{"compound": "Ti₃SiO", "space_group": "Cmcm", "method": "DFT-r2SCAN", "shear modulus [GPa]": 101, "Young's modulus (Y) [GPa]": 256}
{"compound": "PtVO4", "space_group": "I41md", "method": "DFT-r2SCAN", "shear modulus [GPa]": 106, "Young's modulus (Y) [GPa]": 280}
{"compound": "RbLiHgS₂", "space_group": "I-4m2", "method": "DFT-r2SCAN", "shear modulus [GPa]": 14, "Young's modulus (Y) [GPa]": 36}
{"compound": "cubic gallium phosphide", "method": "r2SCAN+rVV10", "shear modulus [GPa]": 58, "Young's modulus (Y) [GPa]": 143, "expt.": "shear modulus = 56.5 GPa, Young's modulus = 140 GPa"}
{"compound": "Ti₁₀Sn₃Sb₃", "space_group": "P-62m", "method": "DFT-r2SCAN", "shear modulus [GPa]": 43, "Young's modulus (Y) [GPa]": 114}
{"compound": "ZrPtPb", "space_group": "F-43m", "method": "DFT-r2SCAN", "shear modulus [GPa]": 59, "Young's modulus (Y) [GPa]": 154}
{"compound": "Zn₂SiTe₄", "space_group": "I-4", "method": "r2SCAN+rVV10", "shear modulus [GPa]": 24, "Young's modulus (Y) [GPa]": 60}
{"compound": "Mn2Fe3W(PO4)6", "space_group": "R3", "method": "r2SCAN+U", "shear modulus [GPa]": 56, "Young's modulus (Y) [GPa]": 148}
{"compound": "verbeekite (palladium diselenide)", "method": "DFT-r2SCAN", "shear modulus [GPa]": 31, "Young's modulus (Y) [GPa]": 79}
{"compound": "Heusler Co₂MnGa", "space_group": "Fm-3m", "method": "DFT-r2SCAN", "shear modulus [GPa]": 102, "Young's modulus (Y) [GPa]": 261}
{"compound": "calcium orthotellurate", "space_group": "R-3", "method": "DFT-r2SCAN", "shear modulus [GPa]": 51, "Young's modulus (Y) [GPa]": 133}
{"compound": "GaIr₂O₆", "space_group": "P321", "method": "DFT-r2SCAN", "shear modulus [GPa]": 114, "Young's modulus (Y) [GPa]": 297}